Simulation summary

Crystal  Symmetry  Functional  Remark  Result
Cr2NbN3  P63/mmc  DFT (r2SCAN)  -  largest local moment 2.37 μ_B; magnetization 0.00 T; absolute DOS spin polarization at EF 0.00 %; energy advantage of parallel spin alignment over the best alternative arrangement -118 meV per magnetic atom
ZrMnCo4Ga2  R-3m  DFT (r2SCAN)  -  largest local moment 3.15 μ_B; magnetization 0.61 T; absolute DOS spin polarization at EF 60 %; energy advantage of parallel spin alignment over the best alternative arrangement 7 meV per magnetic atom
TaCuBa2O6  Fm-3m, #225  r2SCAN+U  -  largest local moment 0.97 μ_B; magnetization 0.00 T; energy advantage of parallel spin alignment over the best alternative arrangement -102 meV per magnetic atom
IrLa4O7  C2/m, #12  DFT (r2SCAN)  the magnetic order is undecided  largest local moment 0.17 μ_B; magnetization 0.02 T; absolute DOS spin polarization at EF 26 %; energy advantage of parallel spin alignment over the best alternative arrangement 0.0 meV per magnetic atom
MnLa3N5  I4/mcm, #140  DFT (r2SCAN)  -  largest local moment 0.83 μ_B; magnetization 0.09 T; absolute DOS spin polarization at EF 100 %; energy advantage of parallel spin alignment over the best alternative arrangement 25 meV per magnetic atom
RbNiO2  Pbca  r2SCAN+U  -  largest local moment 1.80 μ_B; magnetization 0.00 T; energy advantage of parallel spin alignment over the best alternative arrangement -223 meV per magnetic atom
FeMn3O4  C2/m, #12  r2SCAN+U  -  largest local moment 4.23 μ_B; magnetization 0.13 T; energy advantage of parallel spin alignment over the best alternative arrangement -62 meV per magnetic atom
Y3Rh  Pnma  DFT (r2SCAN)  -  largest local moment 0.05 μ_B; magnetization 0.06 T; absolute DOS spin polarization at EF 5 %; energy advantage of parallel spin alignment over the best alternative arrangement 7.6 meV per magnetic atom